First-principles data

compound  space group  method  largest sphere-integrated Tc moment magnitude [μ_B]
Li2Ba2TcO6  R-3m  HSE06  0.55